Calculated properties

LDA run on Pb₂HgI₆ [P3m1] finished: CBM effective mass = 0.59 m₀
PET-OMat-S+D3(BJ) (machine-learned potential) run on Na₄SiCS₆ [C2] finished: lowest zone-center optical phonon frequency (negative if imaginary) = -35.77 1/cm
PBEsol0 run on GeSi₃ [P3m1], (10-10) biaxial strain, ε = +1% finished: computed energy gap = 1.6 eV
PBE run on ScYN₂ [C2/m] finished: volume per atom = 13 Å3/atom
PBEsol run on InSbS₃ [Cm], at 0.5 GPa finished: volume per atom = 29 Å3/atom
GFN1-xTB (tight binding) run on Al₆P₅As [P3m1] finished: lowest zone-center optical phonon frequency (negative if imaginary) = 47.59 1/cm
PBEsol run on Sn₂WCrS₈, atomically thin sheet, biaxially strained in plane by +3% (remark: doubtful) finished: workfunction = 4.0 eV
PBEsol run on Ba₂CrVS₆ [P-3m1], in the unit cell of Ba₂TiVS₆ finished: mean distance to the closest neighbouring atom = 2.541 angstrom, mean bond length between the Cr site and its 6 nearest neighbours = 2.343 angstrom